Computed values

Compound; Method; Result
reaction Al(CH3CH(CH2)CH3)3* → Al(CH3CH(CH2)CH3)2* + CH3CH(CH2)CH3* on Al-terminated NiAl(100); rev-vdW-DF2; "d_TS(Al-C), breaking bond 2.56 Å; modulus of the imaginary harmonic frequency of the transition structure on a rigid slab 37 cm^-1; change in forward activation energy on including zero-point energy 0.00 eV"
Al(C2H5)F2* → AlF2* + C2H5* on Al/Ru-terminated RuAl(110); rev-vdW-DF2; "d_TS(Al-C), breaking bond 2.38 Å; modulus of the imaginary harmonic frequency of the transition structure on a rigid slab 110 cm^-1; q_Bader(ads) at the TS 0.00 e; change in forward activation energy on including zero-point energy -0.02 eV"